Simulation summary

Crystal	Space group	experiment	Functional	Result
CaMn2C2	Fddd	-	r²SCAN	modulus of the manganese nuclear quadrupole coupling e²Qq/h 35.3 MHz; highest nuclear quadrupole resonance frequency of manganese 10.3 MHz; electric field gradient Vzz at C 1.51 ×10²¹ V/m²; η of the EFG at C 0.91
Pd4AuGa	Cmmm	-	r²SCAN	ρλ along the worst axis 22.0 ×10⁻¹⁶ Ω m²
Sc3RhPt2	Cmmm	-	r²SCAN	NN Sc–Rh separation 2.79 Å; NN Sc–Pt separation 2.82 Å
C13H12ClCuN9S	Cmc21	-	r2SCAN+rVV10	volume per atom 10 Å3/atom
GeAsP	P1	-	r2SCAN+rVV10 shifted to the HSE06 gap	zero-frequency electronic refractive index 3.85; high-frequency dielectric constant 14.8; 589 nm refractive index 4.60; long-wavelength birefringence 0.341; birefringence (λ = 589 nm) 0.602; direct absorption onset at α = 1 μm⁻¹ 1.16 eV
BaRuZnGa2	P4/mmm	-	r²SCAN	average partial charge on barium by Bader partitioning 1.23 e; average partial charge on ruthenium by Bader partitioning -1.06 e; average partial charge on zinc by Bader partitioning -0.06 e; average partial charge on gallium by Bader partitioning -0.06 e
La3Pd4Zn2	C2/m	-	r²SCAN	PDOS(EF) of lanthanum 5d orbitals per eV per atom of La 0.94; PDOS(EF) of lanthanum 4f orbitals per eV per atom of La 0.089; PDOS(EF) of palladium 4d orbitals per eV per atom of Pd 0.14; PDOS(EF) of zinc 3d orbitals per eV per atom of Zn 0.009
Cs4Au3As	Pmm2	-	r²SCAN	ħω_p 0.36 eV; rms band velocity at the Fermi level 1.51 ×10⁵ m/s; ρ0λ product 672 ×10⁻¹⁶ Ω m²; plasma frequency along the direction where it is lowest 0.20 eV; maximum plasma frequency 0.48 eV; resistivity–mean free path product along the best axis 349 ×10⁻¹⁶ Ω m²
FeSi2	Cmce	refractive index 3.991, electronic permittivity 27.6 (298 K)	r2SCAN shifted to the HSE06 gap	zero-frequency electronic refractive index 4.20; high-frequency dielectric constant 17.6; 589 nm refractive index 5.97; long-wavelength birefringence 0.096; birefringence (λ = 589 nm) 0.310; direct absorption onset at α = 1 μm⁻¹ 1.88 eV
LaPN2	C2/c	-	r2SCAN shifted to the HSE06 gap	zero-frequency electronic refractive index 2.35; high-frequency dielectric constant 5.54; 589 nm refractive index 2.52; long-wavelength birefringence 0.405; birefringence (λ = 589 nm) 0.500; direct absorption onset at α = 1 μm⁻¹ 2.68 eV
SbI5Cl6	P-1	-	r2SCAN+rVV10	m*_DOS (electrons) 2.4 m_0; NC (300 K) 9.3e+19 per cm³; energy separation to the next conduction band 0.72 eV; effective hole mass 6.3 m_0; valence-band density-of-states effective mass 8.2 m_0; effective valence band density of states (300 K) 5.9e+20 per cm³
MgIn2SnO6	R3	-	r²SCAN	energy separation between the two highest valence bands 0.00 eV